Relaxed structures from a DFT study of interstitial Al at the 90° Shockley partial in Si (Fd-3m)

They can include metastable forms and reference structures, such as a clean host or a free molecule. Learned potentials proposed many of the starting structures, and made any amorphous part.

The defect in the dipole's cell (AlSi576, charge +2, net moment 1 μB), relaxed in r2SCAN:
577
Lattice="18.8433 -18.9121 -0.0004 21.0148 18.9121 -0.0003 0 0 15.3992" pbc="T T T"
Si 23.087 -12.991 0.046
Si 18.687 -12.197 0.043
Si 25.259 -12.156 0.036
Si 18.642 -9.838 -0.002
Si 11.93 -9.723 0.031
Si 14.194 -9.022 0.001
Si 9.702 -5.778 0.049
Si 30.677 5.818 0.049
Si 26.249 9.062 0
Si 28.486 9.864 0.035
Si 15.169 12.168 0.035
Si 21.756 12.209 0.042
Si 17.343 12.997 0.045
Si 21.016 -16.154 0.108
Si 16.586 -15.342 0.101
Si 16.473 -12.987 0.053
Si 7.473 -6.648 0.054
Si 9.696 -3.363 0.07
Si 31.777 -2.891 0.126
Si 5.07 -2.748 0.113
Si 35.397 2.734 0.117
Si 8.649 2.899 0.129
Si 30.611 3.322 0.07
Si 4.347 3.569 0.105
Al 32.958 4.266 0.093
Si 32.951 6.777 0.056
Si 23.97 12.998 0.051
Si 17.248 15.35 0.104
Si 23.875 15.357 0.098
Si 19.425 16.152 0.107
Si 37.961 -0.401 0.201
Si 2.487 0.401 0.201
Si 4.744 -0.393 0.266
Si 35.697 0.372 0.271
Si 31.323 -0.613 0.54
Si 9.092 0.621 0.535
Si 29.051 -0.619 1.426
Si 11.361 0.63 1.423
Si 15.743 -0.392 1.687
Si 22.405 -0.388 1.748
Si 18.005 0.397 1.748
Si 24.667 0.401 1.688
Si 26.37 -5.925 1.839
Si 26.427 -3.587 1.799
Si 13.149 -3.465 1.824
Si 19.897 -3.54 1.823
Si 28.644 -2.903 1.783
Si 15.45 -2.737 1.817
Si 22.133 -2.737 1.812
Si 18.281 2.746 1.81
Si 24.948 2.747 1.817
Si 11.777 2.912 1.782
Si 27.241 3.488 1.839
Si 13.991 3.597 1.798
Si 20.516 3.551 1.822
Si 14.053 5.936 1.839
Si 15.298 -9.827 1.936
Si 21.949 -9.843 1.917
Si 28.521 -9.796 1.862
Si 17.533 -9.051 1.919
Si 24.145 -9.037 1.905
Si 30.738 -6.787 1.857
Si 17.56 -6.687 1.875
Si 24.163 -6.693 1.862
Si 19.794 -5.899 1.864
Si 13.087 -5.845 1.883
Si 20.626 5.91 1.863
Si 27.323 5.866 1.876
Si 16.258 6.704 1.861
Si 22.859 6.702 1.873
Si 9.688 6.8 1.857
Si 16.28 9.048 1.904
Si 22.895 9.064 1.917
Si 11.905 9.809 1.862
Si 25.126 9.85 1.931
Si 18.477 9.852 1.916
Si 17.711 -16.152 2.037
Si 19.905 -15.348 2.024
Si 13.109 -12.993 2.017
Si 19.794 -12.994 1.976
Si 15.346 -12.2 1.971
Si 21.991 -12.196 1.965
Si 10.802 -8.999 1.981
Si 10.825 -6.597 1.966
Si 32.917 -5.984 1.965
Si 6.317 -5.884 1.986
Si 32.858 -3.65 2.04
Si 6.247 -3.511 2.025
Si 34.993 -2.771 2.041
Si 8.466 -2.645 2.032
Si 5.443 2.769 2.04
Si 7.571 3.662 2.041
Si 7.51 5.993 1.967
Si 29.581 6.638 1.986
Si 29.604 9.045 1.959
Si 18.443 12.206 1.964
Si 25.106 12.22 1.97
Si 20.641 12.998 1.973
Si 20.541 15.353 2.024
Si 22.737 16.149 2.031
Si 1.42 -0.404 2.119
Si 39.026 0.402 2.122
Si 31.945 2.628 2.066
Si 34.241 3.489 2.117
Si 34.633 -0.423 2.225
Si 5.809 0.422 2.215
Si 8.088 -0.308 2.395
Si 32.35 0.288 2.402
Si 12.374 -0.301 3.417
Si 28.038 0.31 3.419
Si 25.744 -0.399 3.588
Si 14.668 0.408 3.587
Si 29.648 -3.748 3.733
Si 16.551 -3.535 3.748
Si 23.199 -3.53 3.74
Si 18.812 -2.75 3.744
Si 25.422 -2.742 3.716
Si 12.025 -2.642 3.741
Si 19.078 -0.399 3.679
Si 21.333 0.409 3.68
Si 28.381 2.65 3.74
Si 14.996 2.751 3.715
Si 21.598 2.759 3.744
Si 17.217 3.541 3.739
Si 10.774 3.759 3.732
Si 25.227 -9.823 3.835
Si 20.858 -9.046 3.837
Si 27.424 -9.049 3.789
Si 14.2 -6.66 3.811
Si 20.885 -6.688 3.794
Si 27.424 -6.729 3.768
Si 29.644 -6.053 3.77
Si 16.454 -5.898 3.795
Si 23.099 -5.886 3.782
Si 23.857 3.55 3.75
Si 17.322 5.897 3.781
Si 23.964 5.911 3.792
Si 10.78 6.064 3.77
Si 12.999 6.74 3.768
Si 19.536 6.7 3.792
Si 26.218 6.681 3.811
Si 13.001 9.06 3.789
Si 19.57 9.058 3.835
Si 15.198 9.834 3.834
Si 21.784 9.85 3.847
Si 16.465 -12.986 3.912
Si 23.087 -12.991 3.896
Si 18.681 -12.198 3.893
Si 25.259 -12.157 3.886
Si 11.933 -9.836 3.889
Si 18.643 -9.838 3.85
Si 14.172 -9.041 3.856
Si 7.475 -6.65 3.904
Si 9.702 -5.777 3.904
Si 9.696 -3.363 3.921
Si 30.708 3.388 3.94
Si 30.711 5.799 3.91
Si 32.935 6.675 3.926
Si 26.251 9.06 3.85
Si 28.489 9.862 3.888
Si 15.169 12.168 3.885
Si 21.755 12.21 3.892
Si 17.343 12.996 3.896
Si 23.969 12.998 3.901
Si 23.875 15.357 3.948
Si 21.016 -16.154 3.959
Si 16.597 -15.342 3.958
Si 31.776 -2.889 3.976
Si 5.07 -2.748 3.963
Si 8.649 2.898 3.978
Si 4.347 3.569 3.955
Si 17.248 15.349 3.958
Si 19.428 16.148 3.959
Si 4.744 -0.393 4.116
Si 37.966 -0.409 4.054
Si 2.487 0.401 4.051
Si 35.707 0.364 4.136
Si 35.43 2.715 4.057
Si 31.327 -0.612 4.397
Si 9.092 0.621 4.385
Si 29.054 -0.619 5.274
Si 11.361 0.63 5.273
Si 15.742 -0.394 5.537
Si 24.671 0.405 5.537
Si 26.429 -3.587 5.649
Si 28.645 -2.903 5.632
Si 22.409 -0.386 5.597
Si 18.004 0.396 5.598
Si 11.776 2.912 5.632
Si 13.99 3.597 5.648
Si 28.52 -9.798 5.711
Si 30.736 -6.789 5.707
Si 17.561 -6.688 5.725
Si 24.164 -6.693 5.712
Si 19.794 -5.898 5.714
Si 26.37 -5.925 5.689
Si 13.085 -5.849 5.73
Si 13.149 -3.469 5.673
Si 19.899 -3.539 5.672
Si 15.449 -2.739 5.666
Si 22.135 -2.735 5.661
Si 18.281 2.745 5.661
Si 24.965 2.749 5.664
Si 27.265 3.485 5.674
Si 20.515 3.551 5.673
Si 14.052 5.935 5.689
Si 20.627 5.91 5.712
Si 27.332 5.864 5.729
Si 16.257 6.704 5.711
Si 22.86 6.702 5.723
Si 9.687 6.799 5.707
Si 11.903 9.807 5.711
Si 13.101 -13.015 5.842
Si 19.792 -12.993 5.826
Si 15.324 -12.203 5.825
Si 21.989 -12.196 5.814
Si 15.299 -9.833 5.784
Si 21.949 -9.842 5.767
Si 17.531 -9.05 5.769
Si 10.811 -9.019 5.814
Si 24.145 -9.036 5.755
Si 10.828 -6.613 5.812
Si 32.915 -5.985 5.815
Si 6.317 -5.885 5.835
Si 7.509 5.993 5.817
Si 29.587 6.635 5.819
Si 16.28 9.048 5.754
Si 29.608 9.039 5.812
Si 22.896 9.064 5.767
Si 25.126 9.849 5.78
Si 18.477 9.852 5.765
Si 18.443 12.205 5.814
Si 25.107 12.219 5.82
Si 20.641 12.998 5.824
Si 17.717 -16.147 5.893
Si 19.909 -15.347 5.878
Si 32.856 -3.654 5.89
Si 6.248 -3.512 5.874
Si 34.988 -2.772 5.893
Si 8.466 -2.645 5.882
Si 31.961 2.649 5.888
Si 5.443 2.768 5.89
Si 34.176 3.526 5.894
Si 7.571 3.662 5.891
Si 20.541 15.352 5.877
Si 22.736 16.149 5.881
Si 1.419 -0.404 5.97
Si 39.027 0.404 5.973
Si 34.619 -0.429 6.077
Si 5.809 0.422 6.064
Si 8.089 -0.308 6.245
Si 32.342 0.314 6.251
Si 12.374 -0.302 7.267
Si 28.04 0.313 7.267
Si 25.747 -0.398 7.436
Si 14.667 0.407 7.436
Si 19.079 -0.398 7.528
Si 21.334 0.409 7.528
Si 27.423 -9.049 7.638
Si 20.885 -6.688 7.643
Si 27.424 -6.729 7.618
Si 29.643 -6.054 7.619
Si 16.454 -5.899 7.644
Si 23.1 -5.886 7.632
Si 29.649 -3.749 7.582
Si 16.551 -3.536 7.597
Si 23.2 -3.53 7.589
Si 18.813 -2.749 7.593
Si 25.422 -2.741 7.565
Si 12.025 -2.643 7.59
Si 28.391 2.653 7.587
Si 14.995 2.75 7.565
Si 21.603 2.76 7.592
Si 17.216 3.541 7.588
Si 23.864 3.55 7.594
Si 10.774 3.759 7.583
Si 17.322 5.897 7.631
Si 23.965 5.911 7.642
Si 10.78 6.064 7.62
Si 12.998 6.74 7.618
Si 19.536 6.7 7.642
Si 13.001 9.06 7.638
Si 23.086 -12.991 7.746
Si 18.678 -12.198 7.743
Si 25.258 -12.157 7.736
Si 11.932 -9.843 7.734
Si 18.642 -9.839 7.698
Si 25.227 -9.824 7.684
Si 14.17 -9.042 7.701
Si 20.857 -9.046 7.686
Si 14.2 -6.662 7.659
Si 9.704 -5.783 7.748
Si 30.718 5.796 7.748
Si 26.218 6.68 7.656
Si 19.57 9.058 7.685
Si 26.252 9.06 7.7
Si 15.197 9.834 7.684
Si 21.784 9.85 7.697
Si 28.49 9.862 7.734
Si 15.168 12.168 7.735
Si 21.756 12.208 7.742
Si 17.343 12.995 7.745
Si 21.021 -16.154 7.808
Si 16.564 -15.347 7.799
Si 16.464 -12.988 7.753
Si 7.475 -6.651 7.754
Si 9.697 -3.367 7.769
Si 31.776 -2.89 7.827
Si 5.07 -2.749 7.812
Si 35.371 2.749 7.813
Si 8.649 2.899 7.829
Si 30.72 3.382 7.769
Si 4.351 3.57 7.805
Si 32.945 6.67 7.754
Si 23.969 12.998 7.751
Si 17.247 15.345 7.805
Si 23.875 15.357 7.797
Si 19.422 16.155 7.807
Si 37.952 -0.4 7.901
Si 2.489 0.401 7.9
Si 4.745 -0.393 7.966
Si 35.694 0.393 7.968
Si 31.329 -0.614 8.237
Si 9.091 0.621 8.235
Si 29.058 -0.621 9.119
Si 11.361 0.63 9.122
Si 15.742 -0.394 9.386
Si 22.409 -0.386 9.446
Si 18.004 0.396 9.447
Si 24.671 0.404 9.384
Si 26.37 -5.925 9.538
Si 26.429 -3.587 9.497
Si 13.149 -3.469 9.522
Si 19.899 -3.54 9.522
Si 28.644 -2.902 9.48
Si 15.449 -2.739 9.515
Si 22.135 -2.735 9.51
Si 18.28 2.745 9.508
Si 24.964 2.749 9.512
Si 11.776 2.912 9.482
Si 27.264 3.486 9.514
Si 13.99 3.597 9.498
Si 20.514 3.551 9.518
Si 14.052 5.936 9.538
Si 15.299 -9.833 9.628
Si 21.949 -9.843 9.616
Si 28.52 -9.797 9.561
Si 17.53 -9.051 9.617
Si 24.145 -9.036 9.604
Si 30.737 -6.789 9.556
Si 17.561 -6.688 9.573
Si 24.164 -6.693 9.562
Si 19.794 -5.898 9.563
Si 13.085 -5.849 9.578
Si 20.627 5.91 9.562
Si 27.331 5.864 9.575
Si 16.258 6.704 9.561
Si 22.859 6.702 9.571
Si 9.687 6.799 9.557
Si 16.28 9.048 9.604
Si 22.896 9.064 9.616
Si 11.904 9.807 9.561
Si 25.126 9.85 9.628
Si 18.476 9.852 9.616
Si 17.714 -16.147 9.722
Si 19.908 -15.347 9.722
Si 13.1 -13.013 9.681
Si 19.792 -12.993 9.673
Si 15.324 -12.203 9.668
Si 21.989 -12.196 9.664
Si 10.81 -9.018 9.656
Si 10.828 -6.613 9.66
Si 32.915 -5.985 9.666
Si 6.317 -5.884 9.684
Si 32.856 -3.654 9.739
Si 6.247 -3.512 9.724
Si 34.988 -2.771 9.737
Si 8.466 -2.644 9.729
Si 31.958 2.649 9.726
Si 5.443 2.769 9.741
Si 34.173 3.527 9.704
Si 7.571 3.662 9.742
Si 7.509 5.993 9.667
Si 29.586 6.636 9.652
Si 29.608 9.04 9.658
Si 18.443 12.205 9.664
Si 25.107 12.22 9.67
Si 20.641 12.999 9.672
Si 20.54 15.353 9.721
Si 22.736 16.149 9.73
Si 1.419 -0.403 9.818
Si 39.026 0.405 9.815
Si 34.618 -0.426 9.908
Si 5.809 0.422 9.914
Si 8.088 -0.308 10.094
Si 32.341 0.315 10.095
Si 12.374 -0.3 11.116
Si 28.039 0.308 11.111
Si 25.744 -0.4 11.283
Si 14.668 0.408 11.286
Si 29.649 -3.746 11.431
Si 16.551 -3.535 11.446
Si 23.198 -3.53 11.438
Si 18.812 -2.75 11.442
Si 25.421 -2.742 11.414
Si 12.025 -2.642 11.438
Si 19.078 -0.399 11.378
Si 21.333 0.408 11.376
Si 28.379 2.649 11.431
Si 14.996 2.751 11.414
Si 21.596 2.759 11.439
Si 17.217 3.541 11.438
Si 23.854 3.55 11.436
Si 10.775 3.759 11.433
Si 18.642 -9.838 11.546
Si 25.227 -9.823 11.534
Si 14.172 -9.041 11.546
Si 20.857 -9.046 11.536
Si 27.424 -9.048 11.488
Si 14.199 -6.66 11.507
Si 20.885 -6.688 11.493
Si 27.425 -6.728 11.467
Si 29.645 -6.052 11.469
Si 16.454 -5.898 11.492
Si 23.099 -5.887 11.481
Si 17.322 5.897 11.481
Si 23.963 5.912 11.491
Si 10.78 6.064 11.47
Si 12.999 6.74 11.468
Si 19.536 6.7 11.492
Si 26.217 6.681 11.501
Si 13.002 9.061 11.488
Si 19.57 9.057 11.535
Si 26.25 9.061 11.549
Si 15.198 9.834 11.534
Si 21.784 9.851 11.546
Si 16.593 -15.342 11.642
Si 16.463 -12.986 11.594
Si 23.087 -12.991 11.595
Si 18.68 -12.198 11.593
Si 25.259 -12.157 11.585
Si 11.932 -9.835 11.579
Si 7.474 -6.65 11.604
Si 9.702 -5.776 11.592
Si 9.696 -3.362 11.617
Si 35.422 2.716 11.572
Si 30.704 3.39 11.595
Si 30.71 5.801 11.586
Si 32.935 6.676 11.585
Si 28.488 9.862 11.579
Si 15.169 12.168 11.584
Si 21.755 12.21 11.591
Si 17.343 12.997 11.595
Si 23.969 12.998 11.6
Si 23.874 15.357 11.647
Si 21.014 -16.154 11.657
Si 31.776 -2.886 11.677
Si 5.07 -2.748 11.662
Si 37.964 -0.405 11.747
Si 2.486 0.401 11.749
Si 8.65 2.898 11.679
Si 4.346 3.569 11.655
Si 17.247 15.35 11.651
Si 19.426 16.151 11.655
Si 4.744 -0.393 11.815
Si 35.704 0.37 11.804
Si 31.325 -0.605 12.084
Si 9.092 0.621 12.084
Si 29.053 -0.623 12.966
Si 11.361 0.63 12.972
Si 15.743 -0.392 13.235
Si 24.667 0.401 13.231
Si 26.426 -3.589 13.347
Si 28.642 -2.905 13.331
Si 22.405 -0.388 13.295
Si 18.005 0.397 13.297
Si 11.777 2.912 13.332
Si 27.234 3.49 13.343
Si 13.991 3.597 13.348
Si 28.521 -9.796 13.411
Si 30.738 -6.787 13.406
Si 17.56 -6.687 13.423
Si 24.163 -6.694 13.411
Si 19.793 -5.899 13.413
Si 26.37 -5.926 13.388
Si 13.087 -5.845 13.426
Si 13.149 -3.465 13.371
Si 19.897 -3.54 13.371
Si 15.45 -2.737 13.365
Si 22.132 -2.737 13.359
Si 18.281 2.746 13.359
Si 24.943 2.747 13.357
Si 20.516 3.551 13.37
Si 14.053 5.936 13.388
Si 20.626 5.91 13.412
Si 27.321 5.866 13.426
Si 16.258 6.704 13.411
Si 22.858 6.702 13.421
Si 9.688 6.8 13.407
Si 11.905 9.809 13.411
Si 13.107 -12.996 13.507
Si 19.793 -12.994 13.522
Si 15.344 -12.201 13.524
Si 21.99 -12.197 13.514
Si 15.297 -9.828 13.476
Si 21.949 -9.843 13.466
Si 17.533 -9.051 13.467
Si 10.799 -8.997 13.486
Si 24.145 -9.037 13.454
Si 10.825 -6.596 13.506
Si 32.917 -5.984 13.515
Si 6.317 -5.884 13.534
Si 31.94 2.624 13.549
Si 34.24 3.486 13.488
Si 7.51 5.993 13.516
Si 29.579 6.64 13.486
Si 16.281 9.048 13.454
Si 29.603 9.047 13.51
Si 22.895 9.064 13.466
Si 18.477 9.852 13.465
Si 25.125 9.85 13.478
Si 18.443 12.206 13.513
Si 25.106 12.22 13.519
Si 20.641 12.998 13.523
Si 17.709 -16.152 13.578
Si 19.903 -15.348 13.575
Si 32.857 -3.651 13.587
Si 6.247 -3.511 13.574
Si 34.991 -2.768 13.588
Si 8.466 -2.645 13.58
Si 5.443 2.769 13.59
Si 7.571 3.662 13.591
Si 20.54 15.353 13.573
Si 22.736 16.149 13.58
Si 1.42 -0.404 13.669
Si 39.025 0.402 13.667
Si 34.629 -0.418 13.761
Si 5.809 0.422 13.764
Si 8.088 -0.308 13.944
Si 32.346 0.295 13.954
Si 12.374 -0.301 14.966
Si 28.019 0.276 14.961
Si 25.725 -0.413 15.135
Si 14.668 0.407 15.136
Si 19.079 -0.397 15.228
Si 21.334 0.409 15.228
Si 27.424 -9.048 15.338
Si 20.882 -6.69 15.343
Si 27.425 -6.728 15.318
Si 29.645 -6.053 15.319
Si 16.46 -5.892 15.343
Si 23.097 -5.89 15.331
Si 29.647 -3.747 15.282
Si 16.553 -3.531 15.296
Si 23.192 -3.536 15.289
Si 25.413 -2.753 15.264
Si 18.814 -2.747 15.293
Si 12.025 -2.642 15.29
Si 28.263 2.617 15.277
Si 14.996 2.751 15.264
Si 21.599 2.76 15.292
Si 17.218 3.54 15.288
Si 23.859 3.551 15.294
Si 10.775 3.76 15.282
Si 17.322 5.897 15.331
Si 23.962 5.912 15.342
Si 10.78 6.064 15.32
Si 12.999 6.741 15.318
Si 19.536 6.7 15.342
Si 13.002 9.061 15.338
Si 25.227 -9.823 15.384
Si 20.857 -9.048 15.386
Si 14.203 -6.644 15.358
Si 26.215 6.683 15.356
Si 19.57 9.058 15.385
Si 15.198 9.834 15.383
Si 21.784 9.85 15.396
